DFT results

* Hg4MgZnSe4Te2 (C222): r2SCAN meta-GGA energy of formation -0.51 eV/atom
* Mg2Cd2STe3 (Pmm2): rVV10+SOC energy of formation -0.73 eV/atom
* AgPdSn2 (P4/mmm): DFT-LDA (remark: doubtful: it relaxed to a cell whose proportions differ from the given one's by over 8%) energy of formation -0.14 eV/atom
* MgHg2Zn5S8 (P3m1): DFT (PBEsol) energy of formation -0.72 eV/atom
* Ca4Zn4S5Se3 (P3m1): SCAN+rVV10 (remark: doubtful: it includes the strain energy of another functional's geometry) energy of formation -1.37 eV/atom
* MgCd2ZnTe4 (R3m): PET-OMat-S+D3(BJ) (machine-learned potential) energy of formation -0.46 eV/atom
* Ti4MoCu3 (P4/mmm): DFT (PBEsol) energy of formation -0.09 eV/atom
* NbWS4 (Amm2): r2SCAN+D3(BJ) energy of formation -1.12 eV/atom
* BaLaGa2O6 (Fm-3m): r2SCAN meta-GGA energy of formation -2.51 eV/atom
* MnNb2Rh3 (P4/mmm): r2SCAN meta-GGA (remark: not the ground state) energy of formation -0.44 eV/atom
* YGa2Cu3O6 (C2/m): HSE06 hybrid DFT energy of formation -1.78 eV/atom
* YCuSn (P4/nmm): HSE06 hybrid DFT energy of formation -0.70 eV/atom